First-principles data

amorphous InGaZnO4 with a low mass density of 4.75 g cm⁻³, Zn atom (neighbours O at 1.86, 1.89 and 1.90 Å; nearest metal Ga at 2.96 Å), non-defective cell, melt-quench realization 2; HSE06 ΔSCF on r2SCAN geometries (remark: not checked against measurements; a learned potential made the glass); EB(Zn 2p) − ⟨EB(Zn 2p, defect-free film)⟩: 0.78 eV